Computed values

## bare Cu$_2$O(111) surface, reaction Cu* + HCl(g) + 2 pyridine(g) → Cu vacancy holding 1 H + CuCl(py)2(g) (py = pyridine) at a top Cu atom (originally bonded to 1 O), surface unit cell of 1.24 nm²
HSE06-D3(BJ)//r²SCAN+rVV10 results
remark: not checked against measurements; its electronic state is in doubt
overall reaction energy per atom removed: 0.01 eV

## SnF$_4$ (001) surface, reaction Sn* + 4 F* + Hdmae(g) → Sn vacancy + SnF3(dmae)(g) + HF(g) (dmae = 2-dimethylaminoethoxide) at a top Sn atom (originally bonded to 6 F), surface unit cell of 1.65 nm²
r²SCAN+rVV10 results
remark: this method missed its lab check on which materials etch
overall reaction energy per atom removed: 3.67 eV